First-principles data

| Formula | Symmetry | Case | Functional | Remark | Result |
|---|---|---|---|---|---|
| P diffusion along the coincidence interface of Cu(111) with Ta-terminated WC-type TaN(0001) | - | matched at 4:3 surface cells, rotated by 30°, TaN strained by -0.6% and -0.6% | r²SCAN | this method missed its lab check; an idealized interface; may depend on the cell's width | activation energy for migration of the P interstitial or interstitialcy along [-101] 1.12 eV; activation energy for migration of the P interstitial or interstitialcy along [1-21] 1.12 eV |
| rutile GeO2 | P42/mnm | Hg atom occupying a Ge lattice site, charge -1, spin 1/2, about D2h symmetry, nucleus: Ge with 6 O at 1.78 to 1.93 Å, 3.5 Å from the atom with the most spin, mean of 4 alike | DD-PBE0 on HSE06 geometries | the isotropic part lacks core polarization | isotropic component of the germanium-73 hyperfine tensor 1.16 MHz; anisotropic ⁷³Ge hyperfine coupling constant b (A∥ = a + 2b) -0.05 MHz |
| amorphous ternary oxide containing indium and gallium in a mole ratio of 1 to 1 | - | Ga atom (bonded to 4 O; to 5 O without the defect; 2.39 Å from the defect) at an O vacancy holding one H (charge +1; as H on metal; the missing O was bonded to 2 In and 2 Ga; nearest metals Ga at 2.1 Å, In at 2.2 Å, Ga at 2.4 Å, In at 2.9 Å and In at 3.4 Å) | r²SCAN | not checked against measurements; a learned potential made the glass; the structure isn't a minimum in HSE06; without the cell's charged background, about 0.2 eV higher per unit of positive charge; with the core hole its sign may differ | ΔEB(Ga 1s, initial state) with respect to the pristine-film Ga average 0.28 eV; Ga 1s binding energy shift in the initial-state approximation, relative to the same atom without the defect 0.42 eV |
| GaMe3 adsorbed on bare tetragonal SrTiO3(001), TiO2-ended | - | adsorbed as the whole molecule, 0.83 per square nanometre | rev-vdW-DF2//r2SCAN+rVV10 | not checked against measurements; the real surface's reconstruction is left out | adsorption energy (negative if bound) -1.17 eV |
| monoclinic ZrO2 | - | Sc atom occupying a Zr lattice site, charge +1, spin 1, about C1 symmetry, nucleus: O with 3 Zr at 2.04 to 2.23 Å, 2.65 Å from the atom with the most spin | HSE | a lower, rearranged state exists | principal component of A(¹⁷O) with the smallest absolute value -0.61 MHz; principal component of A(¹⁷O) with the second-largest magnitude -1.43 MHz; largest-magnitude principal value of the ¹⁷O hyperfine tensor -19.4 MHz; core contribution to the ¹⁷O Fermi contact term 5.40 MHz |
| V at the Σ5 (210)[001] symmetric tilt grain boundary in fcc Cu | - | one solute atom per 0.86 nm² | r²SCAN | not checked against measurements | FS segregation energy with the solute staying at the site exposed by cleavage, substitutional site in bulk Cu as zero (negative = bound) 0.10 eV |
| zinc-blende GaAs | F-43m | Os atom occupying a Ga lattice site, charge 0, spin 1/2, about C3v symmetry, nucleus: Ga with 4 As at 2.45 Å, 7.96 Å from the atom with the most spin, mean of 3 alike | HSE | sensitive to the k-mesh | N↑ − N↓ in the atom's Voronoi cell 0.005 electrons; site-projected net spin of s character (PAW sphere) 0.002 electrons; atomic p spin population ρp (PAW sphere) 0.002 electrons |
| polar orthorhombic (Pca21) ZrO2 with Zn on 6.25% of the cation sites and Mo on 6.25% of the cation sites | - | zero stress, single Zr28Zn2Mo2O64 SQS, homogeneous polarization switching via the tetragonal phase | r²SCAN | the same calculation in r2SCAN+rVV10 missed its lab check; probably an upper bound; the tetragonal structure is distorted; real films switch at far lower fields | Ec (intrinsic, max. path slope, forward) 6.1 MV/cm; intrinsic Ec from the steepest slope of the path (backward) 5.5 MV/cm |
| β-phase Si3N4 (0001) surface with areal densities of 6.0 NH2/nm² and 6.0 NH/nm² | - | band of the antisymmetric Si-N stretch of N bonded to Hf and two Si (one mode per cell) at the reacting site after the step N-H* + HfCl4 → N-HfCl3* + HCl, computational cell 1.5 nm² in area | rev-vdW-DF2 | the product may have lower forms | average bond length for the stretching mode 1.714 Å |
| Nb(110) (clean surface) | - | ordered monolayer of the phosphonic acid C6H7O3P (R-PO(OH)2 → RPO3H* + ½ H2, R = phenyl), areal density 3.72 nm⁻², 2-molecule supercell | optB88-vdW on rev-vdW-DF2 geometries | not checked against measurements; noisy by about 0.05 eV | bare-surface work function Φ0 4.70 eV |
| Cu(iPr-amd) adsorbed on Al-terminated θ-CuAl2(001) precovered with 0.5 iPr-amd per nm² | - | 1.83 nm² cell, iPr-amd: N,N'-diisopropylacetamidinate | optB88-vdW//rev-vdW-DF2 | the same calculation in rev-vdW-DF2 missed its lab check on clean surfaces | adsorption energy E_ads (negative = bound) -4.45 eV; coverage-induced change in adsorption energy from the clean surface (positive if weaker) -0.02 eV |
| a bilayer of WSiGeN4 (N-Ge-N-W-N-Si-N from the bottom) on WSiGeN4 (N-Si-N-W-N-Ge-N from the bottom) in AbBcBbA CbBaBbC stacking | - | sites lettered from the bottom, anions in capitals | HSE06-D3(BJ) on r2SCAN+rVV10 geometries | not checked against measurements; sensitive to the layer spacing, which this method didn't relax | ΔE vs. AbBcBbA BaAcAaB stacking 52.35 meV per unit cell |